Formula  Theory  E$_f$ [eV per atom]
orthorhombic TaNi$_3$  MACE-MPA-0 (machine-learned potential)  -0.36